Calculated properties

According to HSE06 + spin-orbit coupling, Ba2MgBiSb (Cmc21) has an undoped electrical conductivity over relaxation time along the a axis at 600 K of 0.0020 ×10¹⁸ per Ω m s, an undoped electrical conductivity over relaxation time along the a axis at 900 K of 0.055 ×10¹⁸ per Ω m s, a conductivity-to-relaxation-time ratio (undoped, b direction, 600 K) of 0.00077 ×10¹⁸ per Ω m s, a conductivity-to-relaxation-time ratio (undoped, b direction, 900 K) of 0.019 ×10¹⁸ per Ω m s, an undoped conductivity σ along lattice vector c divided by scattering time τ at 600 K of 0.00068 ×10¹⁸ per Ω m s and an undoped conductivity σ along lattice vector c divided by scattering time τ at 900 K of 0.020 ×10¹⁸ per Ω m s.
At the r²SCAN + spin-orbit coupling level, Cu2MgIn2S5 (Cm, no. 8) (remark: The undoped crystal's own electrons and holes change the coefficient by 10 μV/K or more up to 10¹⁹ per cm³ at 600 K and up to 10¹⁹ at 900 K, and the second set's often at heavier doping and lower temperature too. Those values, of which some even have their sign reversed, hang on the gap, and on giving electrons and holes the same relaxation time. r2SCAN usually makes a gap too narrow. HSE06 gives these bands a gap of 1.26 eV) shows an undoped electrical conductivity over relaxation time along the third principal axis at room temperature of 0.00058 ×10¹⁸ per Ω m s, an undoped electrical conductivity over relaxation time along the third principal axis at 600 K of 0.075 ×10¹⁸ per Ω m s and an undoped electrical conductivity over relaxation time along the third principal axis at 900 K of 0.45 ×10¹⁸ per Ω m s.